r²SCAN molecular dynamics predicts that one impact of a neutral 5 eV H atom on a-SiO2 surface with 4.1 Si-CH3 moieties per nm² (incident along the normal, aimed at a point 0.1 Å from the highest Si atom, on a line that passes 1.28 Å from H 1.7 Å above the top and 1.40 Å from C 0.8 Å above the top, slab at 0 K) (remark: one trajectory, not a mean; a learned potential made the glass) has a peak recoil kinetic energy of any single Si atom in the slab of 0.16 eV, a peak recoil kinetic energy of any single C atom in the slab of 0.09 eV and a peak recoil kinetic energy of any single H atom in the slab of 0.06 eV.